DFT results

Dy2ReB6 [Pbam]
functional: r2SCAN
bulk modulus: 216 GPa

Y5Au2Bi [I4/mcm]
functional: r2SCAN
bulk modulus: 65 GPa

Ti4In2C [I41/amd]
functional: r2SCAN
bulk modulus: 129 GPa

Ag2PdSnF8 [P-1]
functional: r2SCAN
bulk modulus: 33 GPa

Ti2MoNi [Fm-3m]
functional: r2SCAN
bulk modulus: 179 GPa

Hf2FePdBi2 [I-42d]
functional: r2SCAN
bulk modulus: 128 GPa

SrCo2V2O8 [I41cd]
functional: r²SCAN+U
bulk modulus: 94 GPa

LaYO3 [Ibca]
functional: r2SCAN
bulk modulus: 133 GPa

BaLaIn [P4/nmm]
functional: r2SCAN
bulk modulus: 22 GPa

ZnAl2Se4 [I-42m]
functional: r2SCAN
bulk modulus: 46 GPa
observed: ZnAl2Se4 (defect chalcopyrite, I-4): bulk modulus = 43.7 GPa (second-order Birch-Murnaghan fit, high-pressure X-ray diffraction)

Ca2Rh5B4 [Fmmm]
functional: r2SCAN
bulk modulus: 171 GPa

Pd2Pt3 [I4/mmm]
functional: r2SCAN
bulk modulus: 230 GPa

CuZrNS [R-3m]
functional: r2SCAN
bulk modulus: 147 GPa

NbV4Mo3 [Pmmm]
functional: r2SCAN
bulk modulus: 219 GPa

Mn2PtO6 [P321]
functional: r²SCAN+U
bulk modulus: 225 GPa

Ba2Mn3Bi2O2 [I4/mmm]
functional: r2SCAN
bulk modulus: 53 GPa

Ba2LaPdO6 [Fm-3m]
functional: r2SCAN
bulk modulus: 128 GPa

K3Mn2Cl7 [I4/mmm]
functional: r²SCAN+U+rVV10
bulk modulus: 29 GPa

Sr6As3P [P21/c]
functional: r²SCAN+rVV10
bulk modulus: 36 GPa

MgZn2TeO6 [C2/c]
functional: r2SCAN
bulk modulus: 98 GPa

Y2AgSi3 [Imm2]
functional: r2SCAN
bulk modulus: 100 GPa

TlThF5 [P21/c]
functional: r2SCAN
bulk modulus: 44 GPa

Sc2AuZn3 [Fmmm]
functional: r2SCAN
bulk modulus: 96 GPa

Sb2OTe2 [C2/m]
functional: r²SCAN+rVV10
bulk modulus: 27 GPa